DFT results

At the r²SCAN ΔSCF on r²SCAN+rVV10 geometries level, a surface Mo atom (bonded to O, H and 10 Mo; 1.2 Å below the adsorbate-free surface's top heavy atom) beside the adsorbed product of the step SiH3(NiPr2) → SiH3* + NiPr2* on Mo(110), with half a layer of O in threefold hollows (2×1) (coverage 0.89 per nm²) (remark: its lab check passed, but had no case like this; the product may have lower forms) shows a BE(Mo 3d5/2) relative to the Fermi edge with single-line experimental calibration of 227.97 eV, a ΔBE(Mo 3d5/2) vs. the substrate peak of 0.08 eV, an initial-state contribution to the Mo 3d5/2 core-level shift relative to the substrate peak of 0.19 eV and a screening component of the substrate-referenced molybdenum 3d5/2 binding-energy shift of -0.11 eV.